Computed values

Pbcn HfO2 (100) slab in vacuum (6 cation layers), indexed with a = 4.9 Å, b = 5.7 Å, c = 5.2 Å, coverage of 1 HF per 30 Å² on each surface
functional: HSE06 on r²SCAN+rVV10 geometries
remark: not checked against measurements; sensitive to the arrangement of H; the k-mesh can miss a band edge
mean IE of the two faces: 9.00 eV
electron affinity averaged over both surfaces: 2.73 eV
computed band gap (counting any surface states): 6.26 eV

freestanding (-111)-oriented monoclinic Hf0.5Zr0.5O2 (P21/c) thin film with a thickness of 5 cation layers, Hf/Zr alternating plane by plane, after adsorption of 6 H2O per side per 44 Å² cell
functional: r²SCAN+rVV10
remark: the same calculation in HSE06 missed its lab check; some molecules are loosely bound and turn easily; sensitive to the arrangement of H; the k-mesh can miss a band edge
bulk-based ionization potential (IP) of the surface with higher E_vac: 5.61 eV
bulk-referenced IP of the surface with the lower vacuum energy: 5.56 eV

free-standing (100) slab of antipolar orthorhombic (Pbca) ZrO2 with 6 cation layers, indexed with a = 10.1 Å, b = 5.3 Å, c = 5.1 Å, coverage of 1 NH3 per 27 Å² on each surface
functional: HSE06 on r²SCAN+rVV10 geometries
remark: not checked against measurements; sensitive to the arrangement of H; the k-mesh can miss a band edge
mean IE of the two faces: 6.17 eV
electron affinity averaged over both surfaces: 0.91 eV
computed band gap (counting any surface states): 5.27 eV